First-principles data

Mg-Ti co-doped h-BN-like GaN (25% Mg, 25% Ti of cation sites), constrained to be planar, fully relaxed, single Ga₂₄Mg₁₂Ti₁₂N₄₈ SQS
functional: r2SCAN meta-GGA
remark: not checked against measurements
a lattice parameter: 3.426 Å
c-axis lattice constant: 4.439 Å

Si–O bond cleavage by HF in the low-k organosilicate cluster model Si(CH₃)₂(OH)-OSiH₃ in aqueous solution, 3 added explicit waters, c(etchant) = 1 mol/L, associative path instead of the lowest path located
functional: ωB97M-V/C-PCM//B3LYP-D4
remark: this method missed its lab check
ΔG‡ at 25 °C (maximum rise in G from the reactants or any prior minimum): 92.8 kJ/mol

the rock-salt TiN(001) / Al-terminated θ-CuAl2(110) junction, listed from the bottom up, matched at 12:5 surface cells, strained by up to 2.2%, each crystal's close-packed rows turned from the last one's by 16°
functional: PBEsol + Landauer transport
remark: the same calculation in r2SCAN missed its lab check on sharp joins of pure metals; an idealized interface; may not be converged; a lower structure may exist
RA product: 1.92 fΩ m²
average reflection probability for electrons incident from the lower TiN: 69.3 %
mean electron reflection probability for incidence from the upper CuAl₂: 63.1 %
area-normalised Landauer conductance, G/A: 0.3439 ×10¹⁵ S/m²

α-cristobalite SiO2(101) with 4.9 F per nm², after replacing 0.6 O per nm² by 2 F each, reaction O(surface) + 2 HF(g) → 2 F(surface) + H2O(g), 1.63 nm² cell
functional: RPBE//r2SCAN+rVV10
remark: not checked against measurements
coverage-averaged reaction energy, 0 → this coverage: -0.63 eV

Mg substituting for Ga at the 180° domain wall on (10-10) in wurtzite GaN, IDB*-type inversion domain wall (zigzag), defect in the -1 charge state, areal defect density 1/99 Å⁻²
functional: HSE06 on r2SCAN+rVV10 geometries
remark: not checked against measurements; uncorrected for its images' field, which can attract the wall
binding energy of the defect to the domain wall, positive for attraction: 0.095 eV
magnitude of ΔE between the domains on either side of the wall: 0.000 eV

HfO₂ (polar orthorhombic, Pca2_1) co-doped with Y on 6.25% and Ti on 3.12% of cation sites, with charge-compensating vacancies on 1.56% of the O sublattice, fully relaxed, single Hf₂₉Y₂TiO₆₃ SQS
functional: r2SCAN meta-GGA
remark: not checked against measurements
mean high-frequency relative permittivity: 4.69

Si (space group Fd-3m), ordered alloy with Ga on 1 of 16 Si sites, neutral Si15Ga cell of symmetry F-43m, in tension along [111], other stresses relaxed
functional: r2SCAN meta-GGA
remark: not checked against measurements; earlier instabilities weren't tested
ideal tensile strength (first maximum of the true stress): 20.8 GPa
ε_eng at peak tensile stress: 20 %
solute-induced relative change in the host's ideal strength in tension: -2.6 %

Cl interstitial in 10:1:1 (In:Ga:Zn) amorphous In-Ga-Zn oxide, site optimized at q = -1 to chloride, Cl bound to In neighbors at 2.68 Å, 2.75 Å and 2.82 Å, ε_F at the CBM, Cl chemical potential from ½Cl₂
functional: r2SCAN meta-GGA
remark: a learned potential made the glass; not checked against measurements; one site in one model
E_f (q = -1): -0.30 eV

gas-phase dissociative electron attachment e⁻ + SiMe(NMe2)3 → SiMe(NMe2)2⁻ + NMe2
functional: PBE0-D3(BJ)//ωB97X-D3(BJ)
remark: not checked against measurements
E_th (thermochemical, 0 K): 3.16 eV

monoclinic HfO₂, bromine on the oxygen site, 4e site, 3 Hf + 1 O neighbors, mean distance 2.19 Å
functional: HSE06 hybrid DFT
remark: a further charge may be stable; this method missed its lab check
highest stable charge state: 1 e
minimum stable charge state: 0.00 e

inward diffusion of Cl at the Si-terminated NiSi2(111) surface, 2.0 Cl atoms/nm², from its most stable site on the surface to that up to 2.58 Å deep
functional: r2SCAN+rVV10 on rescaled rev-vdW-DF2 geometries
remark: not checked against measurements; a lower route may have been missed; the saddle leads to a state with a displaced host atom
overall barrier height excluding zero-point energy: 6.69 eV

chromium–molybdenum neutral-atom pair in isolation, state: lowest found, energy reference: free atoms
functional: scalar-relativistic Hartree-Fock
remark: not checked against measurements
pair interaction energy at an interatomic distance of 0.25 Å: 10331.1 eV
pair interaction energy at an interatomic distance of 0.3 Å: 6832.6 eV
pair interaction energy at an interatomic distance of 0.35 Å: 4553.2 eV
pair interaction energy at an interatomic distance of 0.4 Å: 3171.0 eV
pair interaction energy at an interatomic distance of 0.45 Å: 2279.4 eV
pair interaction energy at an interatomic distance of 0.5 Å: 1670.8 eV

elementary step Mo(HF)NF₄* → MoNF₄* + HF* on the Mo/N termination of β-Mo₂N(001)
functional: harmonic transition-state theory on r2SCAN+rVV10//rev-vdW-DF2
remark: the same calculation in rev-vdW-DF2 missed its lab check on barriers; may include the slab's own magnetism
log10 k_fwd (s⁻¹) at 200 °C: 9.4
log10 k_fwd (s⁻¹) at 300 °C: 10.1
log10 k_fwd (s⁻¹) at 400 °C: 10.6
log10 of the backward rate constant in site⁻¹ s⁻¹ at 300 °C and unit coverages: -0.4

silicon oxidation by aqueous H₂O₂ in the cluster approximation (Si-Si bond of Si(SiH₃)₂F-SiH₃), microsolvated by 3 additional H2O, c(etchant) = 1 mol/L, oxidation in multiple steps
functional: LC-ωPBE-D3(BJ)/SMD//B3LYP-D4
remark: this method missed its lab check; the change with temperature is unreliable
decadic logarithm of the Eyring–Polanyi rate per bond in s⁻¹ at 80 °C with etchant at 1 mol dm⁻³: -1.7

amorphous InGaZnO4 (cooled at 3 K/ps), O vacancy (charge +1; the missing O was bonded to 1 In, 1 Ga and 2 Zn; nearest metals Ga at 1.8 Å, Zn at 1.9 Å, In at 2.5 Å, Zn at 2.8 Å and Ga at 3.6 Å)
functional: r2SCAN meta-GGA
remark: not checked against measurements; a learned potential made the glass; it may ionize in a larger cell; this form is never the stable one in HSE06
standard deviation of the full EPR spectrum due to In, Ga and H hyperfine splittings: 102.0 mT
residual In, Ga and H hyperfine-induced ESR width without the dominant nucleus (SD of the full spectrum about its centre): 30.7 mT
spin-density participation ratio normalised to a cell of about 170 atoms: 0.041

reaction CH* → C* + H* on Mo/Si-terminated tetragonal MoSi2(110)
functional: optB88-vdW//rev-vdW-DF2
remark: not checked against measurements
reaction energy with each species adsorbed separately: 0.86 eV

decomposition of HCOOH* to COOH* + H* over Mo(110) in the presence of coadsorbed cyclopentadienyl (Cp) at 2.3 nm⁻², slab cell with a surface area of 1.75 nm²
functional: harmonic transition-state theory on RPBE//rev-vdW-DF2
remark: any barrier to entering the layer is left out
log10 γ (reaction probability per gas-phase collision with the surface, no blocking by the layer, 300 °C): -2.2

gas-phase reaction Co(Me-amd)2 → Co + CH3NC(CH3)N(CH3)N(CH3)C(CH3)NCH3, Me-amd: N,N'-dimethylacetamidinate
functional: rev-vdW-DF2//PBE0-D3(BJ)
remark: not checked against measurements; a ground state's spin is unsure
heat of reaction, ΔH, at 298 K: 430.9 kJ/mol

amorphous In-Ga-O with In:Ga = 2:1, O atom (bonded to 2 In and 1 Ga; 3.06 Å from the defect) at interstitial H (charge -1; as H on metal; nearest metals In at 1.9 Å, In at 2.0 Å, In at 2.4 Å, Ga at 2.7 Å and Ga at 3.2 Å)
functional: HSE06 on r2SCAN geometries
remark: such values missed their lab check; a learned potential made the glass; usually not the lowest form at this charge
nuclear quadrupole coupling constant C_Q of ¹⁷O: 5.34 MHz

cation-deficient wurtzite GaN with 6.25% of cation sites vacant to compensate Hf on 18.8% of cation sites, unstressed single-domain crystal, disorder represented by a single Ga₃₆Hf₉N₄₈ quasirandom cell
functional: HSE06 hybrid DFT
remark: not checked against measurements
elastic constant C11: 286 GPa
elastic constant C12: 125 GPa
elastic constant C13: 105 GPa
elastic constant C33: 220 GPa
elastic constant C44: 78 GPa

amorphous In-Ga-Zn-O (In:Ga:Zn = 4:2:3), In atom (bonded to 6 O; 3.69 Å from the defect) at an O vacancy holding one H (charge -1; as H on metal; the missing O was bonded to 1 In, 1 Ga and 2 Zn; nearest metals Zn at 1.6 Å, In at 2.0 Å, In at 2.2 Å, Zn at 2.3 Å and Ga at 3.0 Å)
functional: HSE06 on r2SCAN geometries
remark: such values missed their lab check, which had only other elements; a learned potential made the glass; it may ionize in a larger cell; metals trap two of the electrons, and in HSE06 such forms are almost never as stable as charge +1; the sign means little, as η is near 1
¹¹⁵In NMR quadrupolar coupling parameter C_Q: 108 MHz

3C-SiC (space group F-43m, No. 216), beryllium on the silicon site, most favourable atomic arrangement for each defect charge
functional: HSE06 hybrid DFT
remark: not checked against measurements
P_min (q = -1, E_F at VBM), lowest principal value of the elastic dipole tensor P_ij (P > 0 for expansion): -1.1 eV
P_2 (principal elastic dipole components ordered P_1 ≤ P_2 ≤ P_3, positive = expansive), q = -1, E_F = E_VBM: 0.7 eV
largest eigenvalue of the defect force-dipole tensor at charge -1, with the Fermi level at the valence band edge (positive when the defect expands the lattice): 0.7 eV

gas-phase reaction Ba(OMe)2 → Ba(OMe) + OMe
functional: ωB97M-V//PBE0-D3(BJ)
remark: not checked against measurements
bond dissociation enthalpy, ΔH_298: 386.5 kJ/mol
Gibbs free energy of reaction at 298 K and 1 bar: 353 kJ/mol
Gibbs free energy of reaction at 500 K and 1 bar: 328 kJ/mol
Gibbs free energy of reaction at 700 K and 1 bar: 302 kJ/mol

SiCl(CH3)3 adsorbed on Ni(111)
functional: optB88-vdW//rev-vdW-DF2
remark: the same calculation in rev-vdW-DF2 missed its lab check on binding energies
free energy of adsorption with harmonic vibrational contributions at 200 °C and 10 Pa: 0.49 eV
free energy of adsorption with harmonic vibrational contributions at 300 °C and 10 Pa: 0.73 eV
free energy of adsorption with harmonic vibrational contributions at 400 °C and 10 Pa: 0.96 eV

(0001) face of ruthenium with 25% of its hcp hollows filled by oxygen in a 2×2 superstructure, surface Ru atom (bonded to H and 9 Ru, and to Si of the adsorbate; 1.1 Å below the adsorbate-free surface's top heavy atom) beside intact adsorbed SiH3, surface concentration Γ = 0.99 nm⁻²
functional: r2SCAN on r2SCAN+rVV10 geometries
remark: at best metastable, as a reacted form is lower
atoms-in-molecules (AIM) charge on Ru in the ground state: -0.07 e
atoms-in-molecules (AIM) charge on Ru with the core vacancy present and its charge counted: -0.35 e

cleavage of hydrogen from surface-bound CHOH, with HCO and H both staying adsorbed, on C54-TiSi₂(111) terminated by silicon
functional: rev-vdW-DF2
stretched O-H bond length in the TS geometry (bond breaking): 1.39 Å
magnitude of the imaginary vibrational wavenumber at the saddle point, slab kept rigid: 853 1/cm
net Bader charge of the adsorbate at the transition state: -1.39 e
ZPE correction to the forward barrier: -0.19 eV

clean tungsten (110) surface, (cyclopentadienyl)tris(dimethylamido)hafnium adsorbed on a full inhibitor layer of ethanol (bound by EtOH → C2H5O* + ½ H2; 6.7 per nm²), cell footprint 1.48 nm², gas pressure set to 10 Pa
functional: transition-state theory on optB88-vdW//r2SCAN+rVV10
remark: not checked against measurements; with estimated vibrations
log10 θ_mol,eq (fractional, non-reactive) at 250 °C: -6.8

gaseous SnEt2Cl⁺, singlet, cation of: chlorodiethyltin
functional: ωB97X-D3(BJ)
Hirshfeld charge on Sn: 0.81 e
Hirshfeld partial charge of each Et group: 0.14 e
Hirshfeld charge on Cl: -0.08 e

gaseous WF(OH), name: fluoro(hydroxo)tungsten
functional: ωB97M-V//ωB97X-D3(BJ)
tungsten 5d content of the orbital containing the added electron in the relaxed negative ion: 84 %
fluorine 2p content of the orbital containing the added electron in the relaxed negative ion: 7 %
root-mean-square orbital radius r_rms of the excess electron (relaxed anion): 1.3 Å

the aqueous cleavage of the Si-O bond of Si(OSiH3)2(OH)-OH (a cluster model of SiO2) by HF with H3O⁺, 3 further explicit waters, etchant at 1 mol/L, its parts already together, associative path
functional: B3LYP-D4/C-PCM
remark: this method missed its lab check
ΔG at 25 °C from the lower to the upper of the two points defining the ωB97M-V barrier: 72.6 kJ/mol

amorphous In-Ga-Zn oxide (In:Ga:Zn = 1:1:4), O atom (of a hydroxyl; neighbours Ga at 1.88 Å (which has 4 O), Zn at 2.05 Å (5 O), Zn at 2.24 Å (5 O); H at 1.010 Å; 1.01 Å from the defect) at interstitial H (charge +1; as a hydroxyl; nearest metals Zn at 2.3 Å, Ga at 2.4 Å, Ga at 2.7 Å, Zn at 2.8 Å and Zn at 3.2 Å), 1 eV broadening, energy scale calibrated to ZnO's measured peak
functional: r2SCAN with a full core hole
remark: not checked against measurements; a learned potential made the glass; includes a lasting rearrangement of the glass
O K-edge XANES peak height (absolute cross section, peak 1 of 2): 1.21 Mb
O K-edge XANES peak height (absolute cross section, 2nd of 2 peaks): 1.48 Mb

aluminum at the coincidence-lattice interface of molybdenum (110) with the nitrogen-terminated (111) face of TiN, areal solute density 1/0.98 nm⁻², commensurate 14:13 surface cells, θ = 0.8°, ε(TiN) = 0.2%, -2.7%
functional: RPBE
remark: the same calculation in r2SCAN missed its lab check; an idealized interface, with no sites tried inside the TiN; the fracture surfaces are metastable
Δ(2γ_int) per solute atom in the Rice-Wang model, solute on the Mo fracture surface (negative = embrittling): -0.88 eV